Simulation summary

LAK on r2SCAN geometries gives an In atom (bonded to 6 O at 2.06 to 2.40 Å) in amorphous InGaZnO4 of low density (5.53 g/cm³) (defect-free, quenched sample 6) (remark: such values missed their lab check, which had only other elements; a learned potential made the glass) a C_Q (e²qQ/h) of ¹¹⁵In of 203 MHz.